Computed values

1. bare Mo(110), surface Mo atom (bonded to 10 Mo, and to N of the adsorbate; 0.1 Å above the adsorbate-free surface's top heavy atom) beside intact adsorbed pyridine, coverage 0.89 per nm²: RPBE ΔSCF on r2SCAN+rVV10 geometries (remark: its lab check passed, but had no case like this) Mo 3d5/2 XPS peak position on a Fermi-referenced binding-energy scale calibrated with one measured line 227.94 eV, EB(Mo 3d5/2) − EB(substrate Mo 3d5/2) 0.04 eV